First-principles data

[r2SCAN-D4//ωB97X-D3(BJ)] gas-phase ligand-exchange reaction SiHCl3 + SnCl4 → SiCl4 + SnHCl3 (remark: not checked against measurements): activation enthalpy at 298 K (from separated reactants, singlet path) = 133.4 kJ/mol
[DD-PBE0 on HSE06 geometries] HfO2 (space group Pca21), Al on Hf's site next to N on O's site, charge +1, spin 1/2, on the O site with 3 Hf at a mean 2.10 Å, about C1 symmetry, nucleus: Al with 4 O at 1.81 to 2.02 Å and 1 N at 1.93 Å, part of the defect, 1.93 Å from the atom with the most spin (remark: the electron may be partly the host's own; the isotropic part lacks core polarization): isotropic ²⁷Al hyperfine coupling a = -33.1 MHz, axial ²⁷Al hyperfine coupling b (A∥ = a + 2b) = 0.73 MHz
[ωB97M-V//ωB97X-D3(BJ)] the gas-phase protolysis RhClF5 + HCl → RhCl2F4 + HF (remark: this method missed its lab check on activation energies): activation enthalpy at 298 K (from separated reactants, quartet path) = -36.7 kJ/mol
[ωB97M-V/SMD//B3LYP-D4] OH⁻ cleavage of Si-C in SiF3-CH2Cl(aq), a cluster model of a low-κ film as made or after plasma, 3 further explicit waters, etchant at 1 mol/L, associative path (remark: this method missed its lab check): electronic energy of the reactant complex relative to the separated reactants = -22.2 kJ/mol, electronic energy of the first intermediate relative to the separated reactants (adduct) = -147.4 kJ/mol, electronic energy of the second transition state relative to the separated reactants (Si-O forms) = -119.5 kJ/mol, electronic energy of the second intermediate relative to the separated reactants (adduct) = -124.0 kJ/mol, electronic energy of the third transition state relative to the separated reactants (Si-C breaks and H transfer) = -16.6 kJ/mol, electronic energy of the product complex relative to the separated reactants = -245.9 kJ/mol
[PBEsol on HSE06 geometries] hafnium zirconate (space group Pc), strontium incorporated on the hafnium sublattice next to tantalum incorporated on the hafnium sublattice, polar orthorhombic phase, Hf and Zr in alternate (001) planes, charge 0, spin 1/2, about C1 symmetry, nucleus: Hf with 7 O at 2.03 to 2.26 Å, 2.08 Å from the atom with the most spin (remark: this charge is never the stable one; the isotropic part lacks core polarization): isotropic ¹⁷⁷Hf hyperfine coupling a = -18.4 MHz, axial ¹⁷⁷Hf hyperfine coupling b (A∥ = a + 2b) = -0.74 MHz
[HISS] alpha-quartz silicon(IV) oxide (space group P3221), carbon incorporated on the silicon sublattice next to germanium incorporated on the silicon sublattice, net spin 1 μB at charge -1 and 0 μB at charge -2 (remark: one charge is never the lowest (negative U); the same atoms are lower as another defect; this method missed its lab check): transition level above valence band (-1/-2) = 7.18 eV, transition level below conduction band (-1/-2) = 1.80 eV
[LC-ωPBE-D3(BJ)/SMD//B3LYP-D4] H2O2-induced Si–Ge bond oxidation with F⁻ participation in aqueous medium for a cluster mimicking SiGe (Si(GeH3)2(OH)-GeH3), 3 further explicit waters, etchant at 1 mol/L, its parts already together, multistep oxidation (remark: this method missed its lab check): Gibbs energy of the reactant complex relative to the separated reactants (25 °C) = 5.6 kJ/mol, Gibbs energy of the first transition state relative to the separated reactants (Si-O forms and H transfer, 25 °C) = 68.2 kJ/mol, Gibbs energy of the intermediate relative to the separated reactants (adduct, 25 °C) = 61.8 kJ/mol, Gibbs energy of the second transition state relative to the separated reactants (Ge-O forms, Si-Ge breaks, O-O breaks and H transfer, 25 °C) = 105.6 kJ/mol, Gibbs energy of the product complex relative to the separated reactants (25 °C) = -426.6 kJ/mol
[hybrid DFT (HSE06)] monoclinic ZrO2 (space group P21/c), C on O's site, on the O site with 4 Zr neighbours at a mean 2.21 Å, net spin 1 μB at charge -1 and 0 μB at charge -2 (remark: one charge is never the lowest (negative U); the host also self-traps holes; from an extrapolated curve; such barriers missed their lab check, and real ones can be far lower): classical capture barrier from the configuration-coordinate curves (hole capture at charge -2) = 1.09 eV
[DFT (PBEsol)] β-Si3N4(0001) with 6.0 NH2 and 6.0 NH per nm², band of the Mo-N stretch of N bonded to Mo and Si (mixed with the Si-N stretch of N bonded to Mo and Si; twist of NH2 bonded to two Si; one mode per cell) at the reacting site before the step N-MoF5* + N2H4 → N-MoF4(NHNH2)* + HF (earlier: MoF6 binds at N-H and loses F as HF; one surface proton had also moved), 1.5 nm² cell: mean length of the stretching bonds = 1.784 Å
[hybrid DFT (HSE06)] θ-aluminum(III) oxide, fluorine incorporated on the oxygen sublattice next to fluorine incorporated on the oxygen sublattice, charge -1, spin 1/2, on the O site with 3 Al at a mean 1.83 Å and the O site with 3 Al at a mean 1.79 Å, about C1 symmetry, nucleus: F with 3 Al at 1.96 to 2.02 Å and 1 F at 2.14 Å, part of the defect, 1.98 Å from the atom with the most spin: net spin on the atom (in its Voronoi cell) = 0.027 electrons, net s spin on the atom (in its PAW sphere) = 0.002 electrons, net p spin on the atom (in its PAW sphere) = 0.008 electrons
[ωB97X-D3(BJ)] transition state of the gas-phase silylation Ni(Me-amd)2 + Si2H6 → Ni(Me-amd)(SiH3) + SiH3N(C(CH3)(NCH3))(CH3), singlet path, step 1 of 2; Me-amd: N,N'-dimethylacetamidinate (remark: spin-contaminated): Ni-N distance (bond that the reaction breaks) = 1.92 Å, Ni-N Mayer bond order (bond that the reaction breaks) = 0.98, Si-Si distance (bond that the reaction breaks) = 2.48 Å, Si-Si Mayer bond order (bond that the reaction breaks) = 0.66, Ni-Si distance (bond that the reaction forms) = 2.37 Å, Ni-Si Mayer bond order (bond that the reaction forms) = 0.46
[r2SCAN+rVV10] amorphous SiOₓ with x = 1.75 (modelled as Si40O70), reaction Si-Si + NH3 → Si-NH2 + H-Si of one molecule with one Si-Si bond, at one 2.37 Å bond picked for a low transition state, with the attacked Si bonded to 2 O and 2 Si, and the leaving Si to 3 O and 1 Si at angles of 103°, 112° and 117° to the bond, with the molecule beside it, before it reacts (remark: the glass is a bond-switching model): distance from the attacked Si to the leaving Si = 2.35 Å, distance from the attacked Si to the molecule's N = 2.16 Å, distance from the molecule's N to the transferred H = 1.02 Å, distance from the leaving Si to the transferred H = 3.19 Å
[r2SCAN+rVV10//rev-vdW-DF2] cyclo-CH2CH2CH2CH2CH2CH2CH2CH2_ads at the Rh(100) surface (remark: the same calculation in rev-vdW-DF2 missed its lab check): adsorption energy (negative if bound) = -1.16 eV, formation energy (against CH4(g) and H2(g)) = 5.03 eV
[HSE06 on r2SCAN+rVV10 geometries] layered hexagonal (held flat) ZnO with Be on 25% of the cation sites, clamped to the wurtzite phase's (0001) plane at +1% biaxial strain, one quasi-random Zn36Be12O48 cell (remark: this method missed its lab check): calculated band gap (counting any defect levels) = 3.5 eV
[DFT (r2SCAN)] diffusion of the interstitial H along the Σ5 (310)[001] symmetric tilt grain boundary in θ-CuAl2 (remark: not checked against measurements): migration barrier (along [001]) = 0.09 eV, migration barrier (along [1-30]) = 0.60 eV, migration barrier in the easiest direction minus the bulk's = -0.01 eV, migration barrier in the easiest direction minus the bulk's, plus the segregation energy = 0.01 eV
[r2SCAN+rVV10] shorted FeCAP made of (001)-oriented Pca21 ZrO2 and (111)-oriented, titanium-terminated TiN electrodes, 8 cation planes thick, rock-salt TiN strained to fit the film, abrupt single-domain model, polarization counted from cubic fluorite, with 1 O added for each outermost cation at its top interface, polarized toward the top interface, planes counted from the interface that the polarization points away from (remark: not checked against measurements): density of states at the Fermi level in cation plane 7 = 0.039 per eV per cation, density of states at the Fermi level in cation plane 8 = 0.12 per eV per cation
[DD-RSH-CAM] wurtzite CdS (space group P63mc), interstitial Pd (remark: a lower state may be missing; this method missed its lab check on levels): emission width at 300 K (electron capture at charge +1) = 0.37 eV
[rev-vdW-DF2] the reaction N2H4* → NH2NH* + H* on Ru(0001) precovered with 1.3 dmbd per nm², 1.59 nm² cell, dmbd: 2,3-dimethylbutadiene (remark: this method missed its lab check on clean surfaces' barriers): activation barrier from the adsorbed reactant = 0.85 eV, reverse activation barrier from the separately adsorbed products = 1.60 eV
[DFT-LDA] antipolar o-Hf0.5Zr0.5O2 (Pbca), clamped to the polar phase's (011) plane at 0% biaxial strain, in its own lowest orientation, one quasi-random Hf16Zr16O64 cell (remark: not checked against measurements): energy relative to the polar Pca21 film = -15.6 meV per formula unit
[transition-state theory with Eckart tunneling on ωB97M-V//ωB97X-D3(BJ)] ScBr2 + CH3Br abstraction channel of the gas-phase ScBr3 + CH3 reaction (remark: not checked against measurements; in ωB97M-V at 300 °C it's limited by the products' separation, so only an upper bound): log10 of the reaction probability per collision (100 °C, high-pressure limit) = -16.1, log10 of the reaction probability per collision (200 °C, high-pressure limit) = -12.8, log10 of the reaction probability per collision (300 °C, high-pressure limit) = -10.8, log10 of the reaction probability per collision (400 °C, high-pressure limit) = -9.5
[r2SCAN-D4/SMD//B3LYP-D4] aqueous cleavage of the Si-O bond of Si(CF3)(OH)2-OSiH3 (a cluster model of a low-k film or a silane's monolayer) by H3PO4, 3 further explicit waters, etchant at 1 mol/L, associative path (remark: this method missed its lab check): Gibbs energy barrier at 25 °C (largest rise from the reactants or any minimum reached first) = 46.6 kJ/mol, log10 of the Eyring rate per bond in s⁻¹ (25 °C, 1 mol/L of etchant) = 4.6
[optB88-vdW//rev-vdW-DF2] an adlayer of atomic H on Al-terminated Ni2Al3(10-11), 1.21 nm² cell (remark: not checked against measurements; the surface itself rearranges): mean formation energy per adsorbate (14.9 per nm², against H2(g)) = -0.15 eV, mean formation energy per adsorbate (16.5 per nm², against H2(g)) = -0.13 eV, mean formation energy per adsorbate (20.7 per nm², against H2(g)) = -0.08 eV
[DFT (r2SCAN)] carbon substituting for silicon with added fluorine close to the interface of SiO2 with the (0001) and (000-1) faces of 4H-SiC, 0.8 Å into the 4H-SiC from interface 1, the Si face, (0001), of 4H-SiC against SiO2 (remark: one site in one model; not checked against measurements): binding energy (positive if bound) relative to interstitial F 7.3 Å into the 4H-SiC (Fermi level at mid-gap of 4H-SiC) = 5.39 eV, binding energy (positive if bound) relative to interstitial F 7.3 Å into the 4H-SiC (Fermi level at the CBM of 4H-SiC) = 3.86 eV
[PBEsol ΔSCF on r2SCAN geometries] 2H-MoS2 (space group P63/mmc), F on S's site next to Ta on Mo's site, 2H polytype, at the measured lattice, charge 0, atom: F with 1 Ta at 2.19 Å, 2 Mo at 2.22 to 2.23 Å and 1 S at 2.81 Å, part of the defect (remark: such values missed their lab check, which had only other elements): core-level F 1s binding-energy shift (relative to F on S's site at charge -1) = 2.28 eV